DFT results

With r2SCAN with HSE06's shift, we obtain for amorphous zinc tin germanium aluminum oxide (Zn0.42Sn0.27Ge0.18Al0.13O1.515) (remark: a learned potential made the glass) a refractive index (633 nm) of 1.947.
With r2SCAN with HSE06's shift, we obtain for amorphous Mg30Zn30Sn23In17 oxide (remark: a learned potential made the glass) a refractive index (633 nm) of 1.989.
Calculations on amorphous In77Zn13Ge10 oxide with r2SCAN with HSE06's shift (remark: a learned potential made the glass) yield a refractive index (633 nm) of 2.109.
Calculations on amorphous Si0.831C0.104N0.065:H (23 at.% H, mass density 2.295 g cm⁻³) with r2SCAN with HSE06's shift (remark: a learned potential made the glass; this method failed a lab check: refractive index) yield a refractive index (633 nm) of 3.662.
Calculations on amorphous Ga69Sn31 oxide with r2SCAN with HSE06's shift (remark: a learned potential made the glass) yield a refractive index (633 nm) of 1.960.
With r2SCAN with HSE06's shift, we obtain for amorphous Zn74Sn14In12 oxide (remark: a learned potential made the glass) a refractive index (633 nm) of 2.117.
Calculations on amorphous Sn37Zn25Si20Ga18 oxide with r2SCAN with HSE06's shift (remark: a learned potential made the glass) yield a refractive index (633 nm) of 1.892.
With r2SCAN with HSE06's shift, we obtain for amorphous gallium indium zinc aluminum oxide (Ga0.67In0.18Zn0.09Al0.06O1.455) (remark: a learned potential made the glass) a refractive index (633 nm) of 1.924.